First-principles data

## gas-phase dissociation HfCl(OMe)2 → Hf(OMe)2 + Cl
ωB97M-V//ωB97X-D3(BJ) results
remark: not checked against measurements
bond dissociation energy at 0 K: 5.01 eV